| Crystal | Symmetry | Case | Theory | Result |
|---|---|---|---|---|
| Y2SiSe(101) surface | I41/amd | 10.3 Å film | r2SCAN | mean distance to the closest neighbouring atom 2.806 angstrom; film thickness (nucleus to nucleus) 9.327 angstrom; minimum distance between any two atoms 2.706 angstrom |
| Ag2Cr3TaS8 | R-3m | - | PBEsol | cell length a 7.228 angstrom; lattice constant c 17.09 angstrom |
| Y3PBi2(10-10) surface | P-3m1 | 10.9 Å film | r2SCAN | N(E) within ~0.2 eV of E_F 0.446 states/eV per atom |
| KScTe2 | Cmcm | - | r2SCAN | cell length a 4.303 angstrom; b 7.446 angstrom; lattice constant c 16.35 angstrom; calculated density 4.301 g/cc; mean distance to the closest neighbouring atom 3.099 angstrom; average distance from K to its 6 nearest neighbors 3.499 angstrom |